With r²SCAN+U+rVV10 shifted to the HSE06 gap, we obtain for RbCaVBr6 (P312) a RI at 589 nm (polarization ⊥ c) of 1.82 and a refractive index along the c axis at 589 nm of 1.80.
Calculations on CsCuS3 (C2/c) with r²SCAN+rVV10 shifted to the HSE06 gap yield a refractive index n along [010] at λ = 589 nm of 2.54, a principal refractive index at 589 nm (axis inclined 23° to c) of 2.56 and a principal refractive index at 589 nm (52° from a) of 3.21.
Calculations on Pa2MgSb2N2 (C2/m) with r²SCAN shifted to the HSE06 gap yield a refractive index n along [010] at λ = 589 nm of 3.31, a principal refractive index at 589 nm (4° from a) of 4.03 and a refractive index at 589 nm for light polarized nearly perpendicular to the ab plane of 3.98.
With r²SCAN+rVV10 shifted to the HSE06 gap, we obtain for CaN2H6Cl2 (Imma) a refractive index na at 589 nm of 1.62, a refractive index n along [010] at λ = 589 nm of 1.57 and a refractive index along the c axis at 589 nm of 1.61.
With r²SCAN shifted to the HSE06 gap, we obtain for Ti2ScRbO6 (C2/c) a principal refractive index at 589 nm (axis inclined 32° to c) of 1.85, a refractive index n along [010] at λ = 589 nm of 1.90 and a principal refractive index at 589 nm (54° from a) of 1.92.
With r²SCAN shifted to the HSE06 gap, we obtain for Ir2VYSb2 (Pmn21) a refractive index na at 589 nm of 5.72, a refractive index n along [010] at λ = 589 nm of 5.26 and a refractive index along the c axis at 589 nm of 5.58.
With r²SCAN+rVV10 shifted to the HSE06 gap, we obtain for TcNaCsO4 (I-4) a RI at 589 nm (polarization ⊥ c) of 1.92 and a refractive index along the c axis at 589 nm of 2.02.
With r²SCAN+rVV10 shifted to the HSE06 gap, we obtain for Ba3Al2Se6 (C2/c) a refractive index at 589 nm for light polarized nearly perpendicular to the ab plane of 2.34, a refractive index n along [010] at λ = 589 nm of 2.36 and a principal refractive index at 589 nm (7° from a) of 2.41.
With r²SCAN+rVV10 shifted to the HSE06 gap, we obtain for Na4TlBr5 (Immm) a refractive index na at 589 nm of 1.85, a refractive index n along [010] at λ = 589 nm of 1.93 and a refractive index along the c axis at 589 nm of 1.87.
With r²SCAN+rVV10 shifted to the HSE06 gap, we obtain for PuBrCl3 (Cmcm) a refractive index na at 589 nm of 1.97, a refractive index n along [010] at λ = 589 nm of 2.67 and a refractive index along the c axis at 589 nm of 2.13.
Calculations on Ag5SbSe4 (Cmc21) with r²SCAN shifted to the HSE06 gap yield a refractive index na at 589 nm of 3.65, a refractive index n along [010] at λ = 589 nm of 3.56 and a refractive index along the c axis at 589 nm of 3.51.
Calculations on MnCaKBr5 (C2/c) with r²SCAN+U+rVV10 shifted to the HSE06 gap yield a n (λ = 589 nm, E nearly ⊥ bc) of 1.75, a refractive index n along [010] at λ = 589 nm of 1.76 and a principal refractive index at 589 nm (axis inclined 6° to c) of 1.77.